First-principles data

| formula | symmetry | method | result | experimental value |
|---|---|---|---|---|
| AlThNbO6 | Cm | HSE06 hybrid DFT | calculated band gap 4.71 eV | - |
| KCrTe | P4/nmm | r2SCAN+rVV10 | energy of formation -0.62 eV/atom | - |
| BiAlO3 | Cm | r2SCAN+rVV10 | density 8.08 g/cm³; energy above competing phases 37 meV/atom; cohesive energy 5.30 eV/atom | BiAlO3 (perovskite, R3c): density = 8.201 g/cm³ (from unit-cell volume) |
| orthorhombic Mn3Co3B2 | #38 | r2SCAN meta-GGA | net moment 1.70 μB/atom | - |